First-principles data

AgAlLaSc [F4̄3m] by r²SCAN -> volume 24.2 Å³/atom
LiAg2Br3 [Cc] by r²SCAN+rVV10 -> volume 27.6 Å³/atom
AgF₉K₃Mg₂ [C2/m] by r²SCAN -> volume 13.8 Å³/atom
CaCl₄LiNa [Imma] by r²SCAN+rVV10 -> volume 23.9 Å³/atom
F₇RhTl₃ [P1] by r²SCAN+rVV10 -> volume 17.1 Å³/atom
Cu2CrO4 [I41/amd] by r²SCAN+U -> volume 10.6 Å³/atom
Ga₉Ir₂Mg₃ [Immm] by r²SCAN -> volume 16.6 Å³/atom
Ba2Pd3AuIn4 [P-4m2] by r²SCAN -> volume 25.2 Å³/atom
Fe₂InLa₆ [Immm] by r²SCAN -> volume 30.6 Å³/atom
Fe2O(CO3)2 [C2/c] by r²SCAN+U+rVV10 -> volume 12.3 Å³/atom
Al₂O₉Sr₃Zr [P3̄m1] by r²SCAN -> volume 12.0 Å³/atom
HfNbAg2Ge4 [P4mm] by r²SCAN -> volume 17.3 Å³/atom
SrZnNpO5 [C2/c] by r²SCAN+U -> volume 15.3 Å³/atom
Ga₁₂PtSc₄ [Im3̄m] by r²SCAN -> volume 17.0 Å³/atom
K2MgS2 [Ibam] by r²SCAN+rVV10 -> volume 27.1 Å³/atom
MgNi₅P [P4/mmm] by r²SCAN -> volume 11.6 Å³/atom